PBE+D3(BJ) run on tetragonal CdTeMoO6 (P-421m, no. 113), two-dimensional structure, 2-layer stack finished: ionisation energy = 8.04 eV
rVV10 run on tetragonal Ba2SnPbO6 (I4/m, no. 87), (100) facet, thickness t = 5.9 Å finished: ionisation energy = 5.34 eV
DFT-PBE run on monoclinic ordered Rb0.5K0.5LaTe2 (C2/m, no. 12), (010) facet, thickness t = 4.7 Å finished: ionisation energy = 4.94 eV
DFT-PBEsol run on wurtzite-derived MgGeN2, (010) facet, thickness t = 16.6 Å finished: ionisation energy = 5.54 eV
PBE+D3(BJ) run on monoclinic ordered Bi2S0.5Se0.5Te2 (C2/m, no. 12), two-dimensional structure, 2-layer stack finished: ionisation energy = 5.10 eV
DFT (LDA) run on rhombohedral GeSb2Te4 (R3m, no. 160), two-dimensional structure, 1L nanosheet (remark: doubtful) finished: ionisation energy = 5.29 eV
rev-vdW-DF2 run on rhombohedral Bi2S3 (R-3m, no. 166), two-dimensional structure, 2-layer stack finished: ionisation energy = 6.28 eV
DFT (r2SCAN) run on K2SiF6, (110)-oriented film, ≈12 Å thick, F → Br substitution at the outermost F sites finished: ionisation energy = 4.31 eV
DFT (LDA) run on rhombohedral Sc2SeTe2 (R3m, no. 160), two-dimensional structure, 3-layer stack (remark: doubtful) finished: ionisation energy = 5.25 eV
DFT (r2SCAN) run on chlorargyrite (AgCl), (001) facet, thickness t = 22.2 Å finished: ionisation energy = 5.69 eV [expt.: AgCl (Fm-3m): ionisation energy = 7.55 eV (UPS)]
optB86b-vdW run on Sn2S3Se (Cm), sheet, 1 layer (remark: doubtful) finished: ionisation energy = 6.40 eV
optB86b-vdW run on alpha-cristobalite SiO2 (P41212, no. 92), (100) facet, thickness t = 5.1 Å finished: ionisation energy = 8.70 eV [expt.: SiO2 (amorphous): ionisation energy = 9.4 eV]